Relaxed structures from a DFT study of a neutral Ga atom on Al's site in clean AlAs(110)

They can include metastable forms and reference structures, such as a clean host or a free molecule. Learned potentials proposed many of the starting structures, and made any amorphous part.

A slab (Al53As54GaH12), relaxed in r2SCAN+rVV10 with the first 24 atoms held:
120
Lattice="12.0183 0 0 0 11.331 0 0 0 30" pbc="T T F"
H 0 0.912 6
H 4.006 0.912 6
H 8.012 0.912 6
H 2.003 3.366 6.041
H 6.009 3.366 6.041
H 10.015 3.366 6.041
H 0 6.578 6
H 4.006 6.578 6
H 8.012 6.578 6
H 2.003 9.031 6.041
H 6.009 9.031 6.041
H 10.015 9.031 6.041
Al 0 0 7.29
Al 4.006 0 7.29
Al 8.012 0 7.29
As 2.003 4.249 7.29
As 6.009 4.249 7.29
As 10.015 4.249 7.29
Al 0 5.665 7.29
Al 4.006 5.665 7.29
Al 8.012 5.665 7.29
As 2.003 9.915 7.29
As 6.009 9.915 7.29
As 10.015 9.915 7.29
As 0 1.34 9.324
As 4.006 1.34 9.324
As 8.012 1.34 9.324
Al 2.003 2.754 9.257
Al 6.009 2.754 9.257
Al 10.015 2.754 9.257
As 0 7.006 9.324
As 4.006 7.006 9.324
As 8.012 7.006 9.324
Al 2.003 8.419 9.257
Al 6.009 8.419 9.257
Al 10.015 8.419 9.257
As 2.003 4.168 11.273
As 6.009 4.168 11.273
As 10.015 4.168 11.274
Al 0 5.584 11.309
Al 4.006 5.584 11.309
Al 8.012 5.584 11.309
As 2.003 9.834 11.274
As 6.009 9.834 11.274
As 10.015 9.834 11.274
Al 0 11.249 11.309
Al 4.006 11.249 11.309
Al 8.012 11.249 11.309
As 0 1.339 13.302
As 4.006 1.339 13.302
As 8.012 1.339 13.302
Al 2.003 2.755 13.286
Al 6.009 2.755 13.286
Al 10.015 2.755 13.286
As 0 7.005 13.302
As 4.006 7.005 13.302
As 8.012 7.005 13.302
Al 2.003 8.421 13.286
Al 6.009 8.421 13.286
Al 10.015 8.42 13.286
As 2.003 4.168 15.296
As 6.009 4.168 15.297
As 10.015 4.168 15.297
Al 0 5.585 15.298
Al 4.006 5.585 15.297
Al 8.012 5.585 15.298
As 2.003 9.834 15.297
As 6.009 9.834 15.297
As 10.015 9.834 15.297
Al 0 11.251 15.298
Al 4.006 11.251 15.298
Al 8.012 11.251 15.298
As 0 1.343 17.293
As 4.006 1.343 17.292
As 8.012 1.343 17.293
Al 2.003 2.76 17.311
Al 6.009 2.76 17.311
Al 10.015 2.76 17.312
As 0 7.008 17.292
As 4.006 7.008 17.291
As 8.012 7.008 17.292
Al 2.003 8.425 17.312
Al 6.009 8.425 17.312
Al 10.015 8.426 17.312
As 2.003 4.157 19.331
As 6.01 4.157 19.331
As 10.015 4.157 19.331
Al 0 5.589 19.282
Al 4.006 5.586 19.28
Al 8.012 5.589 19.282
As 2.004 9.822 19.332
As 6.009 9.822 19.332
As 10.015 9.823 19.331
Al 0.001 11.254 19.283
Al 4.006 11.254 19.283
Al 8.012 11.253 19.284
As -0.001 1.359 21.295
As 4.006 1.36 21.293
As 8.013 1.359 21.295
As 0 7.026 21.292
As 4.006 7.029 21.283
As 8.012 7.026 21.292
Al 2.002 2.781 21.399
Al 6.01 2.781 21.399
Al 10.015 2.783 21.403
Al 2.003 8.449 21.406
Al 6.009 8.449 21.406
Al 10.015 8.45 21.404
Al -0.001 5.179 22.849
Ga 4.006 5.184 22.846
Al 8.013 5.179 22.849
Al 0 10.842 22.854
Al 4.006 10.843 22.852
Al 8.012 10.842 22.854
As 2.007 4.014 23.533
As 6.005 4.014 23.533
As 10.015 4.013 23.534
As 2.003 9.681 23.536
As 6.009 9.681 23.536
As 10.015 9.679 23.535

A slab (Al53As54GaH12), relaxed in r2SCAN+rVV10 with the first 24 atoms held:
120
Lattice="12.0183 0 0 0 11.331 0 0 0 30" pbc="T T F"
H 0 0.912 6
H 4.006 0.912 6
H 8.012 0.912 6
H 2.003 3.366 6.041
H 6.009 3.366 6.041
H 10.015 3.366 6.041
H 0 6.578 6
H 4.006 6.578 6
H 8.012 6.578 6
H 2.003 9.031 6.041
H 6.009 9.031 6.041
H 10.015 9.031 6.041
Al 0 0 7.29
Al 4.006 0 7.29
Al 8.012 0 7.29
As 2.003 4.249 7.29
As 6.009 4.249 7.29
As 10.015 4.249 7.29
Al 0 5.665 7.29
Al 4.006 5.665 7.29
Al 8.012 5.665 7.29
As 2.003 9.915 7.29
As 6.009 9.915 7.29
As 10.015 9.915 7.29
As 0 1.34 9.324
As 4.006 1.34 9.324
As 8.012 1.34 9.324
Al 2.003 2.754 9.257
Al 6.009 2.754 9.257
Al 10.015 2.754 9.257
As 0 7.006 9.324
As 4.006 7.006 9.324
As 8.012 7.006 9.324
Al 2.003 8.419 9.257
Al 6.009 8.419 9.257
Al 10.015 8.419 9.257
As 2.003 4.169 11.273
As 6.009 4.168 11.274
As 10.015 4.168 11.274
Al 0 5.584 11.309
Al 4.006 5.584 11.309
Al 8.012 5.584 11.309
As 2.003 9.834 11.274
As 6.009 9.834 11.273
As 10.015 9.834 11.274
Al 0 11.249 11.309
Al 4.006 11.249 11.309
Al 8.012 11.249 11.309
As 0 1.339 13.302
As 4.006 1.339 13.302
As 8.012 1.339 13.302
Al 2.003 2.755 13.286
Al 6.009 2.755 13.286
Al 10.015 2.755 13.286
As 0 7.005 13.302
As 4.006 7.005 13.302
As 8.012 7.004 13.302
Al 2.003 8.42 13.286
Al 6.009 8.42 13.286
Al 10.015 8.42 13.286
As 2.003 4.169 15.296
As 6.009 4.168 15.297
As 10.015 4.168 15.297
Al 0 5.585 15.298
Al 4.006 5.585 15.298
Al 8.012 5.585 15.298
As 2.003 9.834 15.297
As 6.01 9.834 15.296
As 10.015 9.834 15.296
Al 0 11.25 15.298
Al 4.006 11.25 15.297
Al 8.012 11.251 15.298
As 0 1.342 17.292
As 4.007 1.342 17.292
As 8.012 1.342 17.293
Al 2.003 2.757 17.309
Al 6.009 2.76 17.312
Al 10.015 2.76 17.312
As 0 7.009 17.292
As 4.006 7.009 17.292
As 8.012 7.009 17.293
Al 2.003 8.426 17.312
Al 6.009 8.426 17.311
Al 10.015 8.426 17.311
As 2.003 4.163 19.32
As 6.01 4.157 19.331
As 10.015 4.158 19.331
Al 4.008 5.59 19.284
Al 8.012 5.59 19.284
Al 12.016 5.59 19.284
As 2.003 9.821 19.332
As 6.009 9.822 19.332
As 10.016 9.822 19.332
Al 0.001 11.253 19.283
Al 4.005 11.253 19.283
Al 8.012 11.253 19.284
As 4.008 1.36 21.292
As 8.012 1.361 21.294
As 12.017 1.36 21.292
As 0.001 7.022 21.297
As 4.005 7.022 21.297
As 8.012 7.026 21.295
Ga 2.003 2.785 21.387
Al 6.008 2.787 21.404
Al 10.016 2.787 21.404
Al 2.003 8.447 21.405
Al 6.008 8.447 21.404
Al 10.017 8.447 21.404
Al 0.004 5.175 22.86
Al 4.002 5.175 22.86
Al 8.012 5.177 22.852
Al 0.004 10.846 22.854
Al 4.003 10.846 22.854
Al 8.012 10.844 22.852
As 2.003 3.998 23.539
As 6.009 4.014 23.536
As 10.015 4.014 23.536
As 2.003 9.68 23.536
As 6.008 9.683 23.532
As 10.017 9.683 23.532

A slab (Al53As54GaH12), relaxed in r2SCAN+rVV10 with the first 24 atoms held:
120
Lattice="12.0183 0 0 0 11.331 0 0 0 30" pbc="T T F"
H 0 0.912 6
H 4.006 0.912 6
H 8.012 0.912 6
H 2.003 3.366 6.041
H 6.009 3.366 6.041
H 10.015 3.366 6.041
H 0 6.578 6
H 4.006 6.578 6
H 8.012 6.578 6
H 2.003 9.031 6.041
H 6.009 9.031 6.041
H 10.015 9.031 6.041
Al 0 0 7.29
Al 4.006 0 7.29
Al 8.012 0 7.29
As 2.003 4.249 7.29
As 6.009 4.249 7.29
As 10.015 4.249 7.29
Al 0 5.665 7.29
Al 4.006 5.665 7.29
Al 8.012 5.665 7.29
As 2.003 9.915 7.29
As 6.009 9.915 7.29
As 10.015 9.915 7.29
As 0 1.34 9.324
As 4.006 1.34 9.324
As 8.012 1.34 9.324
Al 2.003 2.754 9.257
Al 6.009 2.754 9.257
Al 10.015 2.754 9.257
As 0 7.006 9.324
As 4.006 7.006 9.325
As 8.012 7.006 9.324
Al 2.003 8.419 9.257
Al 6.009 8.419 9.257
Al 10.015 8.419 9.257
As 2.003 4.169 11.273
As 6.009 4.169 11.273
As 10.015 4.168 11.274
Al 0 5.584 11.309
Al 4.006 5.584 11.31
Al 8.012 5.584 11.309
As 2.003 9.834 11.274
As 6.009 9.834 11.273
As 10.015 9.834 11.273
Al 0 11.249 11.309
Al 4.006 11.249 11.309
Al 8.012 11.249 11.309
As 0 1.339 13.302
As 4.006 1.339 13.302
As 8.012 1.339 13.302
Al 2.003 2.755 13.286
Al 6.009 2.755 13.286
Al 10.015 2.755 13.286
As 0 7.005 13.302
As 4.006 7.005 13.304
As 8.012 7.005 13.302
Al 2.003 8.421 13.286
Al 6.009 8.421 13.286
Al 10.015 8.421 13.286
As 2.003 4.169 15.295
As 6.01 4.169 15.295
As 10.015 4.169 15.296
Al 0 5.586 15.297
Al 4.006 5.583 15.3
Al 8.012 5.586 15.297
As 2.004 9.833 15.297
As 6.008 9.833 15.297
As 10.015 9.835 15.296
Al 0.001 11.251 15.298
Al 4.006 11.25 15.298
Al 8.012 11.251 15.298
As 0 1.344 17.292
As 4.006 1.343 17.291
As 8.012 1.344 17.292
Al 2.005 2.761 17.309
Al 6.008 2.761 17.309
Al 10.015 2.761 17.311
As -0.001 7.009 17.292
As 4.006 7.008 17.293
As 8.013 7.009 17.292
Al 2.002 8.424 17.314
Al 6.01 8.425 17.314
Al 10.015 8.427 17.311
As 2 4.156 19.33
As 6.012 4.156 19.33
As 10.015 4.157 19.331
Al 0 5.591 19.282
Ga 4.006 5.584 19.282
Al 8.012 5.591 19.283
As 2.003 9.825 19.33
As 6.01 9.825 19.33
As 10.015 9.824 19.33
Al 0 11.256 19.282
Al 4.006 11.255 19.282
Al 8.013 11.256 19.282
As 0.001 1.362 21.292
As 4.006 1.361 21.293
As 8.012 1.362 21.292
As 0 7.027 21.292
As 4.006 7.029 21.292
As 8.012 7.027 21.292
Al 2.005 2.785 21.403
Al 6.007 2.785 21.403
Al 10.015 2.784 21.403
Al 2.003 8.45 21.4
Al 6.009 8.45 21.399
Al 10.015 8.451 21.402
Al 4.006 5.181 22.848
Al 0 5.179 22.85
Al 8.012 5.179 22.85
Al 0.001 10.844 22.851
Al 4.006 10.843 22.851
Al 8.011 10.844 22.851
As 2.004 4.018 23.531
As 6.008 4.018 23.531
As 10.015 4.017 23.533
As 2.003 9.679 23.532
As 6.009 9.679 23.532
As 10.015 9.682 23.532

A slab (Al53As54GaH12), relaxed in r2SCAN+rVV10 with the first 24 atoms held:
120
Lattice="12.0183 0 0 0 11.331 0 0 0 30" pbc="T T F"
H 0 0.912 6
H 4.006 0.912 6
H 8.012 0.912 6
H 2.003 3.366 6.041
H 6.009 3.366 6.041
H 10.015 3.366 6.041
H 0 6.578 6
H 4.006 6.578 6
H 8.012 6.578 6
H 2.003 9.031 6.041
H 6.009 9.031 6.041
H 10.015 9.031 6.041
Al 0 0 7.29
Al 4.006 0 7.29
Al 8.012 0 7.29
As 2.003 4.249 7.29
As 6.009 4.249 7.29
As 10.015 4.249 7.29
Al 0 5.665 7.29
Al 4.006 5.665 7.29
Al 8.012 5.665 7.29
As 2.003 9.915 7.29
As 6.009 9.915 7.29
As 10.015 9.915 7.29
As 0 1.341 9.324
As 4.006 1.341 9.324
As 8.012 1.34 9.324
Al 2.003 2.754 9.258
Al 6.009 2.754 9.257
Al 10.015 2.754 9.257
As 0 7.006 9.324
As 4.006 7.006 9.324
As 8.012 7.006 9.324
Al 2.003 8.419 9.257
Al 6.009 8.419 9.257
Al 10.015 8.419 9.257
As 2.003 4.168 11.275
As 6.009 4.169 11.273
As 10.015 4.169 11.273
Al 0 5.584 11.309
Al 4.006 5.584 11.309
Al 8.012 5.584 11.309
As 2.003 9.834 11.273
As 6.009 9.834 11.274
As 10.015 9.834 11.274
Al 0 11.249 11.309
Al 4.006 11.249 11.309
Al 8.012 11.249 11.309
As 0 1.339 13.301
As 4.006 1.339 13.301
As 8.012 1.339 13.302
Al 2.003 2.753 13.287
Al 6.009 2.755 13.286
Al 10.015 2.755 13.286
As 0.001 7.004 13.303
As 4.006 7.004 13.303
As 8.012 7.006 13.302
Al 2.003 8.42 13.286
Al 6.008 8.421 13.287
Al 10.016 8.421 13.287
As 2.003 4.169 15.296
As 6.01 4.169 15.296
As 10.015 4.169 15.296
Al -0.001 5.584 15.299
Al 4.007 5.584 15.299
Al 8.012 5.586 15.298
As 2.003 9.834 15.296
As 6.008 9.835 15.297
As 10.016 9.835 15.297
Al 0.002 11.252 15.297
Al 4.004 11.252 15.297
Al 8.012 11.251 15.298
As -0.001 1.343 17.292
As 4.007 1.343 17.292
As 8.012 1.343 17.292
Ga 2.003 2.76 17.311
Al 6.008 2.762 17.311
Al 10.016 2.762 17.311
As 0 7.009 17.292
As 4.006 7.009 17.292
As 8.012 7.009 17.292
Al 2.003 8.426 17.311
Al 6.009 8.426 17.311
Al 10.015 8.426 17.311
As 2.003 4.157 19.331
As 6.01 4.157 19.33
As 10.015 4.157 19.33
Al -0.001 5.587 19.28
Al 4.007 5.587 19.28
Al 8.012 5.589 19.282
As 2.003 9.822 19.33
As 6.009 9.824 19.329
As 10.016 9.824 19.329
Al 0.002 11.255 19.283
Al 4.004 11.255 19.283
Al 8.012 11.254 19.282
As 0 1.359 21.293
As 4.007 1.36 21.293
As 8.012 1.36 21.293
As 0 7.026 21.291
As 4.006 7.026 21.291
As 8.012 7.026 21.292
Al 2.003 2.78 21.4
Al 6.009 2.783 21.402
Al 10.015 2.784 21.402
Al 2.003 8.449 21.402
Al 6.009 8.45 21.401
Al 10.016 8.45 21.401
Al 0 5.178 22.849
Al 4.007 5.178 22.849
Al 8.012 5.178 22.851
Al 0 10.842 22.852
Al 4.006 10.842 22.851
Al 8.012 10.843 22.851
As 2.003 4.015 23.529
As 6.009 4.015 23.532
As 10.015 4.015 23.532
As 2.003 9.679 23.533
As 6.009 9.679 23.533
As 10.015 9.679 23.533

A slab (Al53As54GaH12), relaxed in r2SCAN+rVV10 with the first 24 atoms held:
120
Lattice="12.0183 0 0 0 11.331 0 0 0 30" pbc="T T F"
H 0 0.912 6
H 4.006 0.912 6
H 8.012 0.912 6
H 2.003 3.366 6.041
H 6.009 3.366 6.041
H 10.015 3.366 6.041
H 0 6.578 6
H 4.006 6.578 6
H 8.012 6.578 6
H 2.003 9.031 6.041
H 6.009 9.031 6.041
H 10.015 9.031 6.041
Al 0 0 7.29
Al 4.006 0 7.29
Al 8.012 0 7.29
As 2.003 4.249 7.29
As 6.009 4.249 7.29
As 10.015 4.249 7.29
Al 0 5.665 7.29
Al 4.006 5.665 7.29
Al 8.012 5.665 7.29
As 2.003 9.915 7.29
As 6.009 9.915 7.29
As 10.015 9.915 7.29
As 0 1.341 9.324
As 4.006 1.341 9.324
As 8.012 1.341 9.324
Al 2.003 2.753 9.258
Al 6.009 2.754 9.257
Al 10.015 2.754 9.257
As 0.001 7.005 9.325
As 4.005 7.005 9.325
As 8.012 7.007 9.324
Al 2.003 8.419 9.257
Al 6.009 8.419 9.257
Al 10.016 8.419 9.257
As 2.003 4.17 11.273
As 6.01 4.169 11.273
As 10.015 4.169 11.273
Al -0.001 5.583 11.311
Al 4.007 5.583 11.311
Al 8.012 5.585 11.309
As 2.003 9.834 11.273
As 6.009 9.835 11.273
As 10.016 9.835 11.273
Al 8.012 11.25 11.308
Al 0.002 11.25 11.308
Al 4.004 11.25 11.308
As 4.008 1.339 13.302
As 8.012 1.339 13.302
As 12.017 1.339 13.302
Ga 2.003 2.754 13.285
Al 6.009 2.757 13.286
Al 10.016 2.757 13.286
As 0 7.006 13.302
As 4.006 7.006 13.302
As 8.012 7.006 13.302
Al 2.003 8.421 13.286
Al 6.009 8.421 13.286
Al 10.015 8.421 13.286
As 2.003 4.169 15.296
As 6.01 4.169 15.296
As 10.015 4.169 15.296
Al -0.001 5.584 15.295
Al 4.007 5.584 15.295
Al 8.012 5.586 15.297
As 2.003 9.834 15.296
As 6.009 9.836 15.295
As 10.016 9.836 15.295
Al 0.002 11.252 15.298
Al 4.004 11.252 15.298
Al 8.012 11.251 15.297
As 0 1.343 17.292
As 4.006 1.343 17.292
As 8.012 1.343 17.292
Al 2.003 2.758 17.309
Al 6.009 2.76 17.31
Al 10.015 2.76 17.31
As 0.001 7.007 17.29
As 4.005 7.007 17.291
As 8.012 7.009 17.291
Al 2.003 8.425 17.311
Al 6.008 8.426 17.309
Al 10.016 8.426 17.309
As 2.003 4.157 19.328
As 6.009 4.157 19.33
As 10.015 4.157 19.33
Al 0 5.588 19.282
Al 4.006 5.588 19.282
Al 8.012 5.589 19.282
As 2.003 9.822 19.33
As 6.009 9.822 19.33
As 10.015 9.822 19.33
Al 0 11.254 19.282
Al 4.006 11.254 19.282
Al 8.012 11.254 19.282
As 0 1.36 21.292
As 4.006 1.36 21.292
As 8.012 1.36 21.292
As 0 7.026 21.292
As 4.006 7.025 21.292
As 8.012 7.026 21.292
Al 2.003 2.784 21.401
Al 6.009 2.784 21.402
Al 10.015 2.784 21.402
Al 2.003 8.449 21.402
Al 6.009 8.449 21.402
Al 10.015 8.449 21.402
Al 0 5.178 22.851
Al 4.006 5.178 22.851
Al 8.012 5.178 22.851
Al 0 10.843 22.851
Al 4.006 10.843 22.851
Al 8.012 10.843 22.851
As 2.003 4.014 23.532
As 6.009 4.014 23.532
As 10.015 4.014 23.532
As 2.003 9.68 23.533
As 6.009 9.68 23.532
As 10.015 9.68 23.532
